HSE06 ΔSCF on r²SCAN geometries run on bixbyite Sc2O3, Al incorporated on the Sc sublattice, charge 0, on the Sc site with 6 O at 2.12 Å, atom: Sc with 6 O at 2.11 to 2.13 Å, 4.9 Å from the defect (remark: such values missed their lab check, which had only other elements) finished: Sc 2p binding energy shift with respect to the corresponding site in the pristine bulk = 0.03 eV, Sc 2p XPS chemical shift vs. the mean of all scandium sites in the defect-free crystal = 0.12 eV